amorphous HfO$_2$ surface with an OH density of 6.7 nm⁻² and chemisorbed O-Ru(C$_6$H$_6$)(chd·H)* formed when Ru(C$_6$H$_6$)(chd) reacts at O-H* with H transferred to the chd ligand, reaction Ru(C6H6)(chd·H)* + H2 → RuH(C6H6)* + chd·H2, 1.19 nm² surface unit cell by r²SCAN+rVV10 (remark: not checked against measurements; one patch of a glass that a learned potential made; other bonds change too) -> reaction energy (from the separated reactants to the adsorbed products) 0.22 eV, reaction energy (from the separated reactants to the separated products) 0.72 eV, desorption energy of the gaseous product 0.50 eV